First-principles data

amorphous Ga-Zn oxide (Ga:Zn = 5:1), O atom (bonded to 3 Ga; 3.14 Å from the defect) at an O vacancy (charge +2; the missing O was bonded to 2 Ga and 1 Zn; nearest metals Ga at 2.1 Å, Ga at 2.5 Å, Zn at 2.6 Å, Ga at 2.9 Å and Ga at 3.3 Å) by r²SCAN (remark: not checked against measurements; a learned potential made the glass; includes a lasting rearrangement of the glass; without the cell's charged background, about 0.2 eV higher per unit of positive charge; with the core hole its sign may differ) → ΔE_B(O 1s, initial state) with respect to the pristine-film O average -0.39 eV, initial-state oxygen 1s core-electron binding energy minus that of the same atom without the defect -0.07 eV
a-In2O3, O atom (bonded to 3 In; 3.51 Å from the defect) at an O vacancy (charge 0; the missing O was bonded to 4 In; nearest metals In at 1.7 Å, In at 2.2 Å, In at 2.3 Å, In at 2.6 Å and In at 3.8 Å) by r²SCAN (remark: not checked against measurements; a learned potential made the glass; it may ionize in a larger cell; includes a lasting rearrangement of the glass; with the core hole its sign may differ) → ΔE_B(O 1s, initial state) with respect to the pristine-film O average -0.14 eV, initial-state oxygen 1s core-electron binding energy minus that of the same atom without the defect -0.04 eV
amorphous indium gallium zinc oxide with an atomic ratio of In:Ga:Zn = 3:1:2, O atom (bonded to 2 In and 2 Zn; 3.06 Å from the defect) at an O vacancy (charge +2; the missing O was bonded to 2 In and 1 Zn; nearest metals Zn at 2.2 Å, In at 2.6 Å, In at 2.6 Å, Zn at 2.9 Å and In at 3.1 Å) by r²SCAN (remark: not checked against measurements; a learned potential made the glass; without the cell's charged background, about 0.2 eV higher per unit of positive charge; with the core hole its sign may differ) → ΔE_B(O 1s, initial state) with respect to the pristine-film O average 0.28 eV, initial-state oxygen 1s core-electron binding energy minus that of the same atom without the defect 0.37 eV
amorphous indium-gallium oxide (1:5 In:Ga), O atom (bonded to 1 In and 2 Ga; 1.95 Å from the defect) at interstitial H (charge +1; as a hydroxyl; nearest metals Ga at 2.4 Å, Ga at 2.6 Å, Ga at 2.9 Å, Ga at 2.9 Å and In at 3.1 Å) by r²SCAN (remark: not checked against measurements; a learned potential made the glass; includes a lasting rearrangement of the glass; without the cell's charged background, about 0.2 eV higher per unit of positive charge; with the core hole its sign may differ) → ΔE_B(O 1s, initial state) with respect to the pristine-film O average -0.10 eV, initial-state oxygen 1s core-electron binding energy minus that of the same atom without the defect 0.14 eV
amorphous In-Ga-Zn oxide (In:Ga:Zn = 2:1:1), O atom (bonded to 2 In and 1 Ga; 2.97 Å from the defect) at an O vacancy (charge 0; the missing O was bonded to 1 In and 2 Ga; nearest metals In at 1.6 Å, Ga at 1.7 Å, Ga at 2.2 Å, Zn at 3.4 Å and Zn at 3.5 Å) by r²SCAN (remark: not checked against measurements; a learned potential made the glass; with the core hole its sign may differ) → ΔE_B(O 1s, initial state) with respect to the pristine-film O average -0.45 eV, initial-state oxygen 1s core-electron binding energy minus that of the same atom without the defect -0.33 eV
amorphous indium-zinc oxide (5:1 In:Zn), O atom (of a hydroxyl; neighbours In at 2.14 Å (which has 4 O), In at 2.20 Å (5 O), In at 2.58 Å (6 O); H at 1.002 Å; 1.0 Å from the defect) at an O vacancy holding two H (charge +2; as one H on metal and a hydroxyl; the missing O was bonded to 3 In; nearest metals In at 1.9 Å, In at 2.2 Å, In at 2.7 Å, In at 3.1 Å and In at 3.3 Å) by r²SCAN (remark: not checked against measurements; a learned potential made the glass; without the cell's charged background, about 0.2 eV higher per unit of positive charge; with the core hole its sign may differ) → ΔE_B(O 1s, initial state) with respect to the pristine-film O average 0.80 eV, initial-state oxygen 1s core-electron binding energy minus that of the same atom without the defect 0.59 eV
amorphous gallium-zinc oxide (1:5 Ga:Zn), O atom (bonded to 2 Ga and 1 Zn; 3.00 Å from the defect) at an O vacancy (charge 0; the missing O was bonded to 1 Ga and 3 Zn; nearest metals Zn at 1.6 Å, Ga at 1.6 Å, Zn at 2.4 Å, Zn at 2.4 Å and Ga at 3.2 Å) by r²SCAN (remark: not checked against measurements; a learned potential made the glass; with the core hole its sign may differ) → ΔE_B(O 1s, initial state) with respect to the pristine-film O average 0.14 eV, initial-state oxygen 1s core-electron binding energy minus that of the same atom without the defect 0.01 eV
a-Ga2O3, O atom (bonded to 3 Ga; 3.26 Å from the defect) at an O vacancy (charge +2; the missing O was bonded to 3 Ga; nearest metals Ga at 2.4 Å, Ga at 2.7 Å, Ga at 2.8 Å, Ga at 3.0 Å and Ga at 3.0 Å) by r²SCAN (remark: not checked against measurements; a learned potential made the glass; without the cell's charged background, about 0.2 eV higher per unit of positive charge; with the core hole its sign may differ) → ΔE_B(O 1s, initial state) with respect to the pristine-film O average 0.08 eV, initial-state oxygen 1s core-electron binding energy minus that of the same atom without the defect -0.03 eV
amorphous indium-zinc oxide (1:2 In:Zn), O atom (bonded to 4 Zn; 2.83 Å from the defect) at interstitial H (charge +1; as a hydroxyl; nearest metals Zn at 2.5 Å, In at 2.6 Å, Zn at 2.6 Å, Zn at 2.6 Å and In at 3.0 Å) by r²SCAN (remark: not checked against measurements; a learned potential made the glass; includes a lasting rearrangement of the glass; without the cell's charged background, about 0.2 eV higher per unit of positive charge; with the core hole its sign may differ) → ΔE_B(O 1s, initial state) with respect to the pristine-film O average -0.22 eV, initial-state oxygen 1s core-electron binding energy minus that of the same atom without the defect -0.62 eV
amorphous indium gallium zinc oxide with an atomic ratio of In:Ga:Zn = 4:1:1, O atom (bonded to 2 In and 1 Ga; 2.76 Å from the defect) at interstitial H (charge +1; as a hydroxyl; nearest metals In at 2.5 Å, Zn at 2.5 Å, In at 2.6 Å, In at 2.8 Å and In at 3.0 Å) by r²SCAN (remark: not checked against measurements; a learned potential made the glass; without the cell's charged background, about 0.2 eV higher per unit of positive charge; with the core hole its sign may differ) → ΔE_B(O 1s, initial state) with respect to the pristine-film O average 0.39 eV, initial-state oxygen 1s core-electron binding energy minus that of the same atom without the defect 0.04 eV
amorphous In-Zn oxide (In:Zn = 1:5), O atom (bonded to 2 In and 2 Zn; 2.62 Å from the defect) at interstitial H (charge +1; as a hydroxyl; nearest metals Zn at 2.4 Å, Zn at 2.5 Å, Zn at 2.5 Å, Zn at 2.6 Å and In at 2.7 Å) by r²SCAN (remark: not checked against measurements; a learned potential made the glass; without the cell's charged background, about 0.2 eV higher per unit of positive charge; with the core hole its sign may differ) → ΔE_B(O 1s, initial state) with respect to the pristine-film O average 0.01 eV, initial-state oxygen 1s core-electron binding energy minus that of the same atom without the defect -0.12 eV
amorphous indium gallium zinc oxide with an atomic ratio of In:Ga:Zn = 3:2:1, O atom (bonded to 2 In and 2 Ga; 3.07 Å from the defect) at an O vacancy (charge 0; the missing O was bonded to 1 In, 1 Ga and 1 Zn; nearest metals Zn at 1.6 Å, Ga at 1.6 Å, In at 2.2 Å, Ga at 3.2 Å and Ga at 3.7 Å) by r²SCAN (remark: not checked against measurements; a learned potential made the glass; with the core hole its sign may differ) → ΔE_B(O 1s, initial state) with respect to the pristine-film O average 0.48 eV, initial-state oxygen 1s core-electron binding energy minus that of the same atom without the defect 0.10 eV
amorphous gallium-zinc oxide (2:1 Ga:Zn), O atom (bonded to 1 Ga and 3 Zn; 2.85 Å from the defect) at an O vacancy holding two H (charge +2; as one H on metal and a hydroxyl; the missing O was bonded to 2 Ga and 2 Zn; nearest metals Ga at 1.9 Å, Zn at 1.9 Å, Ga at 2.4 Å, Zn at 2.5 Å and Zn at 3.3 Å) by r²SCAN (remark: not checked against measurements; a learned potential made the glass; without the cell's charged background, about 0.2 eV higher per unit of positive charge; with the core hole its sign may differ) → ΔE_B(O 1s, initial state) with respect to the pristine-film O average 0.31 eV, initial-state oxygen 1s core-electron binding energy minus that of the same atom without the defect 0.33 eV
amorphous InGaZnO4 of low density (5.24 g/cm³), O atom (bonded to 1 In, 1 Ga and 2 Zn; to 1 In, 1 Ga and 1 Zn without the defect; 3.69 Å from the defect) at interstitial H (charge +1; as a hydroxyl; nearest metals Ga at 2.4 Å, Ga at 2.6 Å, In at 2.8 Å, In at 3.1 Å and Zn at 3.3 Å) by r²SCAN (remark: not checked against measurements; a learned potential made the glass; includes a lasting rearrangement of the glass; without the cell's charged background, about 0.2 eV higher per unit of positive charge; with the core hole its sign may differ) → ΔE_B(O 1s, initial state) with respect to the pristine-film O average 0.54 eV, initial-state oxygen 1s core-electron binding energy minus that of the same atom without the defect 0.68 eV
amorphous gallium-zinc oxide (1:1 Ga:Zn), O atom (bonded to 2 Ga and 1 Zn; 3.62 Å from the defect) at an O vacancy (charge 0; the missing O was bonded to 4 Zn; nearest metals Zn at 1.8 Å, Zn at 1.8 Å, Zn at 1.9 Å, Zn at 3.0 Å and Ga at 3.3 Å) by r²SCAN (remark: not checked against measurements; a learned potential made the glass; with the core hole its sign may differ) → ΔE_B(O 1s, initial state) with respect to the pristine-film O average 0.38 eV, initial-state oxygen 1s core-electron binding energy minus that of the same atom without the defect -0.14 eV
amorphous indium-gallium oxide (1:2 In:Ga), O atom (bonded to 1 In and 2 Ga; 2.91 Å from the defect) at interstitial H (charge -1; as H on metal; nearest metals In at 1.7 Å, In at 2.3 Å, Ga at 3.0 Å, In at 3.1 Å and Ga at 3.1 Å) by r²SCAN (remark: not checked against measurements; a learned potential made the glass; usually not the lowest form at this charge; without the cell's charged background, about 0.2 eV higher per unit of positive charge; with the core hole its sign may differ) → ΔE_B(O 1s, initial state) with respect to the pristine-film O average 0.07 eV, initial-state oxygen 1s core-electron binding energy minus that of the same atom without the defect 0.08 eV
amorphous indium gallium zinc oxide with an atomic ratio of In:Ga:Zn = 2:3:1, O atom (bonded to 1 In and 2 Ga; 3.32 Å from the defect) at an O vacancy holding two H (charge 0; as two H on metals; the missing O was bonded to 1 In and 2 Ga; nearest metals Ga at 1.8 Å, In at 2.2 Å, Ga at 2.4 Å, Ga at 3.4 Å and Ga at 3.8 Å) by r²SCAN (remark: not checked against measurements; a learned potential made the glass; with the core hole its sign may differ) → ΔE_B(O 1s, initial state) with respect to the pristine-film O average 0.41 eV, initial-state oxygen 1s core-electron binding energy minus that of the same atom without the defect -0.11 eV
amorphous In-Ga-Zn oxide (In:Ga:Zn = 2:1:3), O atom (bonded to 2 In, 1 Ga and 1 Zn; 3.08 Å from the defect) at an O vacancy holding one H (charge -1; as H on metal; the missing O was bonded to 2 In and 1 Ga; nearest metals In at 1.9 Å, Ga at 1.9 Å, In at 2.4 Å, Zn at 2.6 Å and Zn at 3.3 Å) by r²SCAN (remark: not checked against measurements; a learned potential made the glass; it may ionize in a larger cell; metals trap two of the electrons, and in HSE06 such forms are almost never as stable as charge +1; without the cell's charged background, about 0.2 eV higher per unit of positive charge; with the core hole its sign may differ) → ΔE_B(O 1s, initial state) with respect to the pristine-film O average -0.45 eV, initial-state oxygen 1s core-electron binding energy minus that of the same atom without the defect 0.06 eV
amorphous In-Ga-Zn oxide (In:Ga:Zn = 1:3:6), O atom (bonded to 2 In and 2 Zn; 2.78 Å from the defect) at an O vacancy holding two H (charge +2; as one H on metal and a hydroxyl; the missing O was bonded to 3 In and 1 Zn; nearest metals In at 2.2 Å, In at 2.4 Å, Zn at 2.5 Å, In at 3.1 Å and In at 3.2 Å) by r²SCAN (remark: not checked against measurements; a learned potential made the glass; without the cell's charged background, about 0.2 eV higher per unit of positive charge; with the core hole its sign may differ) → ΔE_B(O 1s, initial state) with respect to the pristine-film O average -0.09 eV, initial-state oxygen 1s core-electron binding energy minus that of the same atom without the defect 0.18 eV
amorphous In-Zn oxide (In:Zn = 2:1), O atom (bonded to 3 In and 1 Zn; 3.73 Å from the defect) at an O vacancy holding one H (charge +1; as H on metal; the missing O was bonded to 2 In and 2 Zn; nearest metals Zn at 1.8 Å, Zn at 2.0 Å, In at 2.1 Å, In at 3.0 Å and In at 3.7 Å) by r²SCAN (remark: not checked against measurements; a learned potential made the glass; includes a lasting rearrangement of the glass; without the cell's charged background, about 0.2 eV higher per unit of positive charge; with the core hole its sign may differ) → ΔE_B(O 1s, initial state) with respect to the pristine-film O average -0.41 eV, initial-state oxygen 1s core-electron binding energy minus that of the same atom without the defect -0.07 eV
amorphous indium-gallium oxide (3:1 In:Ga), O atom (bonded to 1 In and 2 Ga; to 2 In and 2 Ga without the defect; 2.62 Å from the defect) at interstitial H (charge +1; as a hydroxyl; nearest metals Ga at 2.5 Å, In at 2.5 Å, Ga at 2.7 Å, In at 2.7 Å and Ga at 3.0 Å) by r²SCAN (remark: not checked against measurements; a learned potential made the glass; includes a lasting rearrangement of the glass; without the cell's charged background, about 0.2 eV higher per unit of positive charge; with the core hole its sign may differ) → ΔE_B(O 1s, initial state) with respect to the pristine-film O average -0.45 eV, initial-state oxygen 1s core-electron binding energy minus that of the same atom without the defect -0.60 eV
amorphous indium gallium zinc oxide with an atomic ratio of In:Ga:Zn = 1:4:1, O atom (bonded to 1 In and 2 Ga; 3.70 Å from the defect) at interstitial H (charge -1; as H on metal; nearest metals Ga at 1.7 Å, Ga at 1.8 Å, Ga at 2.7 Å, Ga at 2.9 Å and Zn at 3.2 Å) by r²SCAN (remark: not checked against measurements; a learned potential made the glass; usually not the lowest form at this charge; without the cell's charged background, about 0.2 eV higher per unit of positive charge; with the core hole its sign may differ) → ΔE_B(O 1s, initial state) with respect to the pristine-film O average -0.01 eV, initial-state oxygen 1s core-electron binding energy minus that of the same atom without the defect -0.09 eV
amorphous indium gallium zinc oxide with an atomic ratio of In:Ga:Zn = 10:1:1, O atom (bonded to 4 In; 2.88 Å from the defect) at an O vacancy holding two H (charge +2; as one H on metal and a hydroxyl; the missing O was bonded to 2 In and 1 Ga; nearest metals Ga at 1.8 Å, In at 2.0 Å, In at 2.3 Å, In at 3.2 Å and In at 3.5 Å) by r²SCAN (remark: not checked against measurements; a learned potential made the glass; without the cell's charged background, about 0.2 eV higher per unit of positive charge; with the core hole its sign may differ) → ΔE_B(O 1s, initial state) with respect to the pristine-film O average 0.60 eV, initial-state oxygen 1s core-electron binding energy minus that of the same atom without the defect 0.33 eV
amorphous indium gallium zinc oxide with an atomic ratio of In:Ga:Zn = 1:1:2, O atom (bonded to 1 In, 1 Ga and 2 Zn; 3.51 Å from the defect) at interstitial H (charge +1; as a hydroxyl; nearest metals Zn at 2.3 Å, Zn at 2.4 Å, Ga at 2.8 Å, Zn at 3.1 Å and Ga at 3.2 Å) by r²SCAN (remark: not checked against measurements; a learned potential made the glass; without the cell's charged background, about 0.2 eV higher per unit of positive charge; with the core hole its sign may differ) → ΔE_B(O 1s, initial state) with respect to the pristine-film O average 0.64 eV, initial-state oxygen 1s core-electron binding energy minus that of the same atom without the defect 1.12 eV